DFT results

- CaRu2S5O in Cm, +1% uniaxial strain along [100]: r²SCAN largest Ca–ligand distance in the first coordination shell 2.231 Å, mean lateral strain ε_lat -0.359 %